DFT results

compound, symmetry, system, experiment, method, remark, work function Φ [eV]
Al3Ag, -, "film with its surfaces parallel to the (100) planes, about 10 Å thick ({111} on the underlying cubic axes), with Sn for the outermost Al", -, r2SCAN meta-GGA, -, 4.10
TiZrSi2, No. 11, "(010) slab, 7.4 Å film", -, rVV10, -, 3.93
Fe2Ni3, C2/m, "(100) surface, 10.7 Å film", -, DFT (PBEsol), -, 4.41
NiTiGe, No. 62, "(001) slab, 7.1 Å film", -, DFT (PBEsol), -, 4.04
Nb4CN, P21/m, "(010) surface, 4.7 Å film", -, DFT (PBEsol), -, 3.53
SnAgAu2, No. 63, "(001) slab, 12.3 Å film", -, DFT (PBEsol), -, 4.68
NbScB2, No. 31, "(100) slab, 7.9 Å film", -, r2SCAN meta-GGA, -, 3.49
TiMg, Pm-3m, "(110) surface, 14.1 Å film", -, DFT (PBEsol), -, 3.63
rock salt ZrN, No. 225, "(110) slab, 8.1 Å film", ZrN (Fm-3m): work function 3.9 eV, DFT (PBE), -, 2.94
Pb7La3, No. 65, "(100) slab, 4.8 Å film", -, DFT (PBE), -, 3.40
Pd2Rh, No. 12, "(100) slab, 6.7 Å film", -, DFT (PBE), -, 5.22
Nb5Sb4, No. 87, "(001) slab, 5.4 Å film", -, DFT (PBEsol), -, 4.47
ZrSiTe, No. 129, "(100) slab, 9.2 Å film", -, DFT (PBE), -, 4.37
ZnCuNi2, No. 225, "(110) slab, 4.0 Å film", -, DFT (PBEsol), -, 4.86
clinocervantite (SbO2), -, "(001) slab, 14.3 Å film", -, DFT (PBEsol), -, 6.39
face-centered cubic Ti, -, "(110) slab, 12.9 Å film", "Ti (hcp, P63/mmc): work function 4.33 eV", DFT (PBEsol), -, 3.39
Mo6W, No. 12, "(001) slab, 15.7 Å film", -, DFT (PBE), -, 3.82
MoWGeSi3, No. 38, "(010) slab, 4.6 Å film", -, DFT (PBEsol), -, 4.52
HfTiGe2Si2, C2, "(100) surface, 8.7 Å film", -, DFT-LDA, -, 4.17
ZrHfSi4, No. 51, "(100) slab, 5.5 Å film", -, DFT (PBE), -, 4.30
L12 Al3Sc, -, "(111) slab, 7.1 Å film", -, DFT-LDA, -, 4.42
RhMnP4, No. 10, "(110) slab, 9.7 Å film", -, r2SCAN meta-GGA, doubtful, 5.06
MoW2, No. 12, "(100) slab, 4.8 Å film", -, DFT (PBE), -, 4.12
Bi2Ca, -, "film with its surfaces parallel to the (001) planes, about 9 Å thick, with Sr for the outermost Ca", -, r2SCAN meta-GGA, -, 3.16